Crystal	Case	Functional	Remark	Result
rearranged form of bare monoclinic HfO2(001), then modified (O replaced by 2 F: 8.5 per nm²)	recoil ejection of F from the surface, kick along the outward normal to the F atom, which has 3 F-Hf bonds to the surface and lies 2.54 Å below the highest atom, 1.06 nm² cell at 0 K	r2SCAN+rVV10 on r2SCAN geometries	not checked against measurements	unrelaxed removal energy of neutral F (all atoms fixed) 7.62 eV
chlorine-terminated silicon (111) surface with one Cl on each topmost atom	recoil ejection of Cl from the surface, kick 50° from the outward normal at a random open azimuth to the outermost Cl, which has 1 Cl-Si bond to the surface, 1.15 nm² cell at 0 K	r2SCAN meta-GGA	this method missed its lab check on differences between elements' cohesive energies	unrelaxed removal energy of neutral Cl (all atoms fixed) 4.02 eV